According to r²SCAN+rVV10, aluminum(111) deposited on zinc aluminate (001) has a film–substrate separation of 1.58 Å.

At the r²SCAN+rVV10 level, gold(111) deposited on calcium tungstate (112) shows a film–substrate separation of 1.98 Å.

At the r²SCAN+rVV10 level, palladium(111) deposited on strontium orthotitanate (001) shows a film–substrate separation of 2.46 Å.

At the r²SCAN+rVV10 level, palladium(001) deposited on aluminum phosphate (10−12) shows a film–substrate separation of 1.78 Å.

According to r²SCAN+rVV10, CuPd(110) deposited on hafnium silicate (100) has a film–substrate separation of 1.84 Å.

According to r²SCAN+rVV10, nickel(111) deposited on rutile-structured germanium dioxide (110) has a film–substrate separation of 1.74 Å.

According to r²SCAN+rVV10, CuAu(101) on ZrO2(100) (polar orthorhombic hafnia structure) has a film–substrate separation of 1.98 Å.

According to r²SCAN+rVV10, scandium(0001) deposited on beryllium oxide (10−10) has a film–substrate separation of 2.21 Å.